First-principles data

stepped (0001) surface of 4H-SiC (bilayer step height), all other surface sites capped by H, reaction SiCl2(g) + CH3* → CH2(SiHCl2)* (insertion in a surface bond) at a surface C atom at a step's edge, a neighbouring C bears H, 2.62 nm² cell
functional: r2SCAN+rVV10
d_Si-C (new bond, final state): 1.88 Å
d_Si-H (new bond, final state): 1.47 Å